| Compound | Space group | System | Functional | Result |
|---|---|---|---|---|
| Ag$_{2}$HN | R3m | - | r2SCAN+rVV10 | density of electronic states g(E) within roughly 0.2 eV on either side of the Fermi level 0.160 states/eV per atom; average band velocity magnitude at E$_{F}$ 2.170 10⁵ m/s |
| WC-type MoP | - | under biaxial strain of -1% in the (0001) plane | LAK | density of electronic states g(E) within roughly 0.2 eV on either side of the Fermi level 0.343 states/eV per atom; average band velocity magnitude at E$_{F}$ 6.712 10⁵ m/s |
| CoAgCu$_{2}$ | P4/mmm | P = 7.5 GPa | r2SCAN+rVV10 | density of electronic states g(E) within roughly 0.2 eV on either side of the Fermi level 0.427 states/eV per atom; average band velocity magnitude at E$_{F}$ 4.762 10⁵ m/s; spin polarisation near the Fermi level -47.40 %; largest on-site spin moment 1.866 μB |
| Pt$_{3}$Zn$_{3}$AlGe | Amm2 | same cell size and shape as Pt$_{3}$Zn$_{3}$AlSn | PW91 | density of electronic states g(E) within roughly 0.2 eV on either side of the Fermi level 0.346 states/eV per atom |